We ran PBEsol on GeTe<sub>2</sub> in P-3m1, trigonal and found that its density of states within about 0.2 eV of the Fermi level is 0.561 states/eV per atom and its mean Fermi velocity is 10.91 10⁵ m/s. When CuPtO<sub>3</sub> in R-3, rhombohedral is calculated with PBEsol, the density of states within about 0.2 eV of the Fermi level is 0.778 states/eV per atom. We ran HSE06 on CaCu<sub>2</sub>Sn in R-3m, rhombohedral (in the CaPd<sub>2</sub>Sn lattice) and found that its density of states within about 0.2 eV of the Fermi level is 0.161 states/eV per atom. We ran HSE06 on ordered Ti<sub>0.5</sub>Zr<sub>0.5</sub>Ni in Amm2, orthorhombic (in the ScZrNi<sub>2</sub> lattice) and found that its density of states within about 0.2 eV of the Fermi level is 0.681 states/eV per atom and its mean Fermi velocity is 3.148 10⁵ m/s. When Mo<sub>6</sub>PtRh in Pm-3, cubic is calculated with r²SCAN+rVV10 (remark: doubtful), the density of states within about 0.2 eV of the Fermi level is 1.034 states/eV per atom. When V<sub>3</sub>Ag<sub>2</sub> in I4/mmm, tetragonal is calculated with PBEsol, the density of states within about 0.2 eV of the Fermi level is 0.772 states/eV per atom, the shear modulus (Hill average) is 51.72 GPa, the Young's modulus (Hill average) is 139.6 GPa, the elastic constant C11 is 246.3 GPa, the elastic constant C12 is 110.5 GPa and the elastic constant C13 is 132.0 GPa. When SbSeH in P-1, triclinic is calculated with r²SCAN+rVV10, the density of states within about 0.2 eV of the Fermi level is 0.261 states/eV per atom. When CoPdNi2 in R3m (+1.2% biaxial strain in the (0001) plane) is calculated with PBEsol, the density of states within about 0.2 eV of the Fermi level is 1.270 states/eV per atom, the mean Fermi velocity is 2.712 10⁵ m/s, the spin polarisation near the Fermi level is -71.08 %, the largest spin moment on one atom is 1.852 μB, the energy relative to the unstrained cell is 4.336 meV/atom and the mean in-plane stress, positive in tension is 4.724 GPa.